Computed values

binary-encounter-Bethe (BEB) theory on Hartree-Fock orbitals with an ωB97M-V threshold run on gaseous Ru(CO)(NH3), name: ammine(carbonyl)ruthenium (remark: not checked against measurements) finished: total electron-impact ionization cross section Q_ion(8 eV) = 0.320 Å²
binary-encounter-Bethe (BEB) theory on G0W0 levels//ωB97X-D3(BJ) run on gaseous AlH(nBu), name: butylhydridoaluminium (remark: not checked against measurements) finished: total electron-impact ionization cross section Q_ion(8 eV) = 0.160 Å², total electron-impact ionization cross section Q_ion(10 eV) = 0.634 Å², total electron-impact ionization cross section Q_ion(12 eV) = 1.33 Å², total electron-impact ionization cross section Q_ion(15 eV) = 3.31 Å², total electron-impact ionization cross section Q_ion(20 eV) = 7.08 Å², total electron-impact ionization cross section Q_ion(30 eV) = 12.1 Å²